r²SCAN + spin-orbit coupling run on B-Ta2O5 (space group C2/c) finished: SOC-corrected r2SCAN band gap = 3.63 eV [measured: Ta2O5 (phase not stated): band gap = 3.85 eV (crystalline)]
r2SCAN meta-GGA run on ScCo2Ni4 (space group I4/mmm) finished: width of the energy range where the principal components of Re ε differ in sign = 0.00 eV, absorptive part ε2 of the interband dielectric function averaged from 800 to 2500 nm = 54